| compound | theory | remark | result |
|---|---|---|---|
| Pt(CH2CHCH2)2 adsorbed on Pt(111) | RPBE//rev-vdW-DF2 | the same calculation in rev-vdW-DF2 missed its lab check | adsorption energy (negative if bound) -1.20 eV; formation energy (against Pt(s), CH4(g) and H2(g)) 6.58 eV |
| Ni(CH2CHCH2)2/NiAl(100) (Al-terminated) | optB88-vdW//rev-vdW-DF2 | the same calculation in rev-vdW-DF2 missed its lab check | adsorption energy (negative if bound) -3.73 eV; formation energy (against Ni(s), CH4(g) and H2(g)) 3.53 eV |